* LaCuO3 (01-12) [R-3c] on MoO3 (100) [Pnma]: r2SCAN+rVV10 (remark: this method failed a lab check: work of separation) work of interfacial separation 1.02 J/m^2
* ZnGa2O4 (110) [Fd-3m] on CaZrO3 (001) [Pnma]: r2SCAN+rVV10 work of interfacial separation 2.34 J/m^2, shortest nearest-neighbor distance across the interface 1.84 Å, interface dipole (ID) 1.47 eV
* BiOI (001) [P4/nmm] on Sb2Se3 (100) [Pnma]: r2SCAN+rVV10 work of interfacial separation 0.218 J/m^2, shortest nearest-neighbor distance across the interface 3.75 Å, interface dipole (ID) 0.00758 eV
* Ti (0001) [P63/mmc] on K2O (111) [Fm-3m]: r2SCAN+rVV10 (remark: this method failed a lab check: work of separation) work of interfacial separation 0.452 J/m^2
* Ag (110) [Fm-3m] on AlGaN2 (100) [Pmc21] [wurtzite (11-20)], fit 3: r2SCAN+rVV10 (remark: this method failed a lab check: work of separation) work of interfacial separation 1.22 J/m^2
* C2/m SrBi2O4(100) on I4/mcm SrS2(112): r2SCAN+rVV10 work of interfacial separation 0.575 J/m^2, shortest nearest-neighbor distance across the interface 2.66 Å, interface dipole (ID) -0.549 eV
* Pm-3m KZnF3(110) on R3m BaTiO3(11-20): r2SCAN+rVV10 work of interfacial separation 2.21 J/m^2, shortest nearest-neighbor distance across the interface 1.95 Å, interface dipole (ID) 0.626 eV
* P63mc InN(10-10) on Cmcm InVO4(011): r2SCAN+rVV10 work of interfacial separation 0.975 J/m^2, shortest nearest-neighbor distance across the interface 2.20 Å, interface dipole (ID) -0.0988 eV
* Fm-3m RbF(100) on Pm-3m BaSnO3(100): r2SCAN+rVV10 work of interfacial separation 1.82 J/m^2, shortest nearest-neighbor distance across the interface 2.12 Å, interface dipole (ID) -2.14 eV
* ZnSe (110) [F-43m] on ScAlO3 (100) [Pnma]: r2SCAN+rVV10 work of interfacial separation 0.549 J/m^2, shortest nearest-neighbor distance across the interface 1.98 Å, interface dipole (ID) 0.808 eV
* GdScO3 (110) [Pnma] on WSe2 (0001) [P63/mmc]: r2SCAN+rVV10 work of interfacial separation 0.396 J/m^2, shortest nearest-neighbor distance across the interface 3.09 Å, interface dipole (ID) -0.206 eV
* Pm-3n Nb3Ge(100) on Cmcm TiSi2(010): r2SCAN+rVV10 work of interfacial separation 4.13 J/m^2, shortest nearest-neighbor distance across the interface 2.55 Å, contact potential difference Φ(Nb3Ge) − Φ(TiSi2) -1.68 eV
* I-42m Ag2BaGeS4(001) on 4H SiC(10-10): r2SCAN+rVV10 work of interfacial separation 1.37 J/m^2, shortest nearest-neighbor distance across the interface 1.89 Å, interface dipole (ID) 0.517 eV
* Al2O3 (01-12) [R-3c] on LiZnN (110) [F-43m]: r2SCAN+rVV10 work of interfacial separation 1.92 J/m^2, shortest nearest-neighbor distance across the interface 1.83 Å, interface dipole (ID) 0.940 eV
* FePd (100) [P4/mmm] on SrO (100) [Fm-3m], fit 2: r2SCAN+rVV10 (remark: this method failed a lab check: work of separation) work of interfacial separation 1.50 J/m^2
* InF3 (0001) [R-3c] on MoTe2 (0001) [P63/mmc]: r2SCAN+rVV10 work of interfacial separation 0.0730 J/m^2, shortest nearest-neighbor distance across the interface 2.86 Å, interface dipole (ID) 1.39 eV